According to rev-vdW-DF2, SiI2OH* dissociation to SiI2* + OH* on Mo3Si(110)-Si has an O-Si bond length in the transition state (breaking bond) of 2.52 angstrom, a rigid-slab imaginary frequency at the first-order saddle point, given as a positive number of 147 cm^-1, a net Bader charge on the adsorbate in the activated complex of -0.79 e and a change in forward activation energy on including zero-point energy of -0.01 eV.